{"compound": "ZnS", "space_group": "P3m1", "system": "I substituting for S (site 6 of 8), 1 in 24", "method": "r²SCAN", "substitution energy [eV]": 3.21}